Simulation summary

polar Pca2₁ phase of ZrO2 with 6.25 cat.% Y and 6.25 cat.% V, stress-free, one quasi-random Zr28Y2V2O64 cell, single domain, axis 1 the long one and 3 along the polarization as counted from fluorite | DFT (LDA) (remark: not checked against measurements; uncertain, as one strain is very soft; functionals disagree widely) | d33 piezoelectric coefficient -3.3 pm/V
Al–Ti co-doped polar o-phase Hf0.5Zr0.5O2 (Pca2_1) with Al on 6.25% and Ti on 3.12% of cation sites, compensated by vacancies on 1.56% of O sites, stress-free, one quasi-random Zr15Hf14Al2TiO63 cell, single domain, axis 1 the long one and 3 along the polarization as counted from fluorite | DFT (r2SCAN) (remark: not checked against measurements; uncertain, as one strain is very soft) | d33 piezoelectric coefficient -1.6 pm/V | d31 piezoelectric coefficient -8.6 pm/V | d32 piezoelectric coefficient -1.9 pm/V | d15 piezoelectric coefficient -8.0 pm/V | d24 piezoelectric coefficient 13.5 pm/V
ZrO2 (polar orthorhombic, No. 29) doped with Al on 3.12% of cation sites and Cl on 1.56% of anion sites, stress-free, one quasi-random Zr31AlO63Cl cell, single domain, axis 1 the long one and 3 along the polarization as counted from fluorite | r²SCAN+rVV10 (remark: not checked against measurements) | d33 piezoelectric coefficient -2.9 pm/V | d31 piezoelectric coefficient -4.0 pm/V | d32 piezoelectric coefficient -3.2 pm/V | d15 piezoelectric coefficient -4.3 pm/V | d24 piezoelectric coefficient 7.9 pm/V | piezoelectric strain coefficient d33,f of a laterally clamped film, along c -4.97 pm/V
polar orthorhombic (Pca21) Hf0.5Zr0.5O2 with Eu on 12.5% of the cation sites and compensating vacancies on 3.12% of the O sites, stress-free, one quasi-random Hf14Zr14Eu4O62 cell, single domain, axis 1 the long one and 3 along the polarization as counted from fluorite | hybrid DFT (HSE06) (remark: not checked against measurements) | d33 piezoelectric coefficient -0.6 pm/V | d31 piezoelectric coefficient 0.3 pm/V | d32 piezoelectric coefficient -2.7 pm/V | d15 piezoelectric coefficient 2.3 pm/V | d24 piezoelectric coefficient 8.4 pm/V | piezoelectric strain coefficient d33,f of a laterally clamped film, along c -1.47 pm/V
polar orthorhombic (Pca21) ZrO2 with Al on 12.5% of the cation sites and compensating vacancies on 3.12% of the O sites, with the dopants filling adjacent cation planes in turn, normal to the polar phase's c axis, stress-free, Zr28Al4O62 cell, single domain, axis 1 the long one and 3 along the polarization as counted from fluorite | DFT (LDA) (remark: not checked against measurements; uncertain, as one strain is very soft) | d33 piezoelectric coefficient -2.3 pm/V | d31 piezoelectric coefficient 0.3 pm/V | d32 piezoelectric coefficient -3.4 pm/V | d15 piezoelectric coefficient -1.3 pm/V | d24 piezoelectric coefficient 20.5 pm/V